At the r²SCAN+rVV10 level, C8H12BGaIN4S2 (C2/m) shows an EFG V_zz (I) of 49.7 ×10²¹ V/m², a (V_xx − V_yy)/V_zz at the I site of 0.08, a magnitude of the I quadrupole coupling constant of 827 MHz and a highest ν_NQR(I) of 248 MHz.
At the r2SCAN level, KBe2InF8 (C2/m) shows a 2p orbital population per F atom (occupied states) of 5.6 and a fluorine 2p band centre (filled states only, valence band top at zero) of -2.01 eV.
According to HSE06, MnC4H4O4·4H2O (P-1, No. 2) has a computed E_g of 5.34 eV.
According to r²SCAN+rVV10, La4SnBi2Se (P2/m, No. 10) has a shear modulus of elasticity of 30.9 GPa, an E of 78.0 GPa, a Poisson's ratio ν of 0.26, a theoretical density of 7.12 g/cm3, a bulk modulus under hydrostatic loading of 55.0 GPa and a universal anisotropy index A^U of 1.6.
According to r2SCAN, SrMg3Pd2 (P6/mmm, No. 191) has a 4d orbital population per Pd atom (occupied states) of 9.7 and a mean energy of the filled palladium 4d states measured from the Fermi level of -3.01 eV.
According to r2SCAN, Ba2PbUO6 (Fm-3m, No. 225) has a computed E_g of 1.21 eV.
According to r2SCAN, Mo5B6 (Cmmm, No. 65) has a volume of 9.8 Å3/atom.
According to r2SCAN, Ca3Rh2Pt2Ge4 (Immm, No. 71) has a 4p orbital population per Ge atom (occupied states) of 3.1 and a mean energy of the filled germanium 4p states measured from the Fermi level of -3.31 eV.
According to r2SCAN, Ag2Ga4Al (R-3m) has an imaginary dielectric function ε_2 (interband only) at 0.5 eV of 139, an imaginary dielectric function ε_2 (interband only) at 0.75 eV of 120, an imaginary dielectric function ε_2 (interband only) at 1 eV of 63, an imaginary dielectric function ε_2 (interband only) at 1.25 eV of 43, an imaginary dielectric function ε_2 (interband only) at 1.5 eV of 30 and an imaginary dielectric function ε_2 (interband only) at 2 eV of 27.
At the r2SCAN level, Sc3CrMn8 (P1) shows an unscreened plasma frequency of 0.90 eV, a Fermi velocity v_F (rms) of 0.87 ×10⁵ m/s, an interconnect figure of merit ρλ of 56.9 ×10⁻¹⁶ Ω m², a lowest Drude plasma frequency of 0.82 eV, an ω_p,max of 0.99 eV and a product of resistivity and electron mean free path along the most favourable axis of 47.2 ×10⁻¹⁶ Ω m².
According to r2SCAN, KBa3IrO6 (R-3c, No. 167) has an energy above the ground-state hull of 0.0 meV atom⁻¹, a crystal binding energy relative to isolated atoms of 5.03 eV/atom, a theoretical density of 6.59 g/cm3 and a formation energy E_f calculated with spin–orbit coupling (SOC) of -2.211 eV/atom.
According to r2SCAN, ScCo4Zn (F-43m, No. 216) has a minimum Co–Co interatomic distance of 2.39 Å, a NN Co–Zn separation of 2.80 Å and a NN Sc–Co separation of 2.80 Å.
At the r²SCAN+rVV10 shifted to the HSE06 gap level, NaLiPu2Br8 (P2/m, No. 10) shows a lowest photon energy with direct absorption coefficient α_dir ≥ 1 μm⁻¹ of 3.92 eV, a computed blueshift of the absorption onset from the bandgap of 0.48 eV, a lowest photon energy with direct absorption coefficient α_dir ≥ 10 μm⁻¹ of 5.37 eV, a direct-transition absorption coefficient α(589 nm) of 0.00 per μm and a theoretical maximum power conversion efficiency of a 0.5 μm thick solar cell from direct absorption of 0.3 %.
At the r²SCAN+rVV10 level, ZrTe (P4/nmm) shows an imaginary dielectric function ε_2 (interband only) at 0.5 eV of 58, an imaginary dielectric function ε_2 (interband only) at 0.75 eV of 35, an imaginary dielectric function ε_2 (interband only) at 1 eV of 19, an imaginary dielectric function ε_2 (interband only) at 1.25 eV of 15, an imaginary dielectric function ε_2 (interband only) at 1.5 eV of 14 and an imaginary dielectric function ε_2 (interband only) at 2 eV of 14.
At the r2SCAN level, W5RhIr4 (P4/mmm, No. 123) shows a 5d orbital population per W atom (occupied states) of 4.9, a mean energy of the filled tungsten 5d states measured from the Fermi level of -3.26 eV, a 4d orbital population per Rh atom (occupied states) of 8.2, a mean energy of the filled rhodium 4d states measured from the Fermi level of -3.31 eV, a 5d orbital population per Ir atom (occupied states) of 7.8 and a mean energy of the filled iridium 5d states measured from the Fermi level of -3.76 eV.
According to r2SCAN, Co3Ir2 (C2/m, No. 12) has a mean atoms-in-molecules (AIM) charge on Co of 0.37 e and a mean atoms-in-molecules (AIM) charge on Ir of -0.55 e.
According to r2SCAN, LaPdAgZn (R3m) (remark: metallic, and in good metals electrons carry most of the heat) has a B/G of 2.93, a longitudinal speed of sound of 3.73 km/s, a shear wave velocity of 1.81 km/s, a Debye sound velocity v_D of 2.03 km/s, a Debye temperature θ_D of 217 K and a minimum lattice thermal conductivity of 0.53 W m⁻¹ K⁻¹.
At the r²SCAN+U+rVV10 level, CsLiMnCl4 (P2_1/m, No. 11) shows an E_f of -1.91 eV/atom.
At the r²SCAN+rVV10 level, K2MnHf3S8 (R3m) shows a NN Hf–S separation of 2.54 Å, a NN Mn–S separation of 2.54 Å and a NN K–S separation of 2.92 Å.
According to r²SCAN+rVV10, C9H14ClNO4 (P-1, No. 2) has a 2p orbital population per C atom (occupied states) of 3.0, a carbon 2p band centre (filled states only, valence band top at zero) of -4.14 eV, a 1s orbital population per H atom (occupied states) of 0.7, a hydrogen 1s band centre (filled states only, valence band top at zero) of -5.28 eV, a 2p orbital population per O atom (occupied states) of 4.7 and an oxygen 2p band centre (filled states only, valence band top at zero) of -3.71 eV.
At the r2SCAN level, MnAg2Au (I4/mmm) shows a 3d orbital population per Mn atom (occupied states) of 5.4, a mean energy of the filled manganese 3d states measured from the Fermi level of -3.67 eV, a 4d orbital population per Ag atom (occupied states) of 9.8, a mean energy of the filled silver 4d states measured from the Fermi level of -5.01 eV, a 5d orbital population per Au atom (occupied states) of 9.7 and a mean energy of the filled gold 5d states measured from the Fermi level of -4.80 eV.
According to r²SCAN+U+rVV10, MnIn2SnCl6 (R-3, No. 148) has an electron effective mass for density of states calculations of 0.74 mₑ, an effective density of states for electrons at T = 300 K of 1.6e+19 cm^-3, a gap to the next-higher conduction band in the same spin channel of 0.39 eV, a hole effective mass m_p* of 1.5 mₑ, a hole density-of-states effective mass of 1.9 mₑ and a valence-band effective DOS at 300 K of 6.6e+19 cm^-3.
According to r2SCAN, La3Pt4Ga7 (C2/m) has a Fermi-level DOS projected onto La 5d orbitals (per eV per La atom) of 0.70, a Fermi-level DOS projected onto La 4f orbitals (per eV per La atom) of 0.094, a Fermi-level DOS projected onto Pt 5d orbitals (per eV per Pt atom) of 0.21, a Fermi-level DOS projected onto Ga 4s orbitals (per eV per Ga atom) of 0.050 and a Fermi-level DOS projected onto Ga 4p orbitals (per eV per Ga atom) of 0.42.
At the r2SCAN level, AgTi3S6 (P-31c, No. 163) shows a 4d orbital population per Ag atom (occupied states) of 9.7, a mean energy of the filled silver 4d states measured from the Fermi level of -4.26 eV, a 3d orbital population per Ti atom (occupied states) of 2.7, a mean energy of the filled titanium 3d states measured from the Fermi level of -3.64 eV, a 3p orbital population per S atom (occupied states) of 4.6 and a mean energy of the filled sulfur 3p states measured from the Fermi level of -3.78 eV.